Simulation summary

According to r2SCAN+rVV10, BaAg2SiTe2Se2 (C2, monoclinic) has a mass-specific isochoric heat capacity at 298 K of 0.239 J g⁻¹ K⁻¹.

At the r2SCAN+SOC level, electrons as charge carriers in NaBaSbS3 (P2_1/c, monoclinic) shows a thermopower at 300 K for a doping level of 1e+18 cm⁻³ of -554 μV K⁻¹, a thermopower at 300 K for a doping level of 1e+19 cm⁻³ of -356 μV K⁻¹, a thermopower at 300 K for a doping level of 1e+20 cm⁻³ of -164 μV K⁻¹ and a thermopower at 300 K for a doping level of 1e+21 cm⁻³ of -43 μV K⁻¹.

According to HSE06, electrons as charge carriers in rhombohedral neodymium oxide fluoride has a thermopower at 900 K for a doping level of 1e+18 cm⁻³ of -739 μV K⁻¹, a thermopower at 900 K for a doping level of 1e+19 cm⁻³ of -541 μV K⁻¹, a thermopower at 900 K for a doping level of 1e+20 cm⁻³ of -342 μV K⁻¹ and a thermopower at 900 K for a doping level of 1e+21 cm⁻³ of -146 μV K⁻¹.

At the r2SCAN level, Cu2ZnGeTe2S2 (Fmm2) (at 300 K) shows a heat-carrier mean free path (median) of 84 nm, a median phonon group velocity (heat-carrying modes) of 2.1 km/s and a median relaxation time τ of the heat carriers of 38 ps.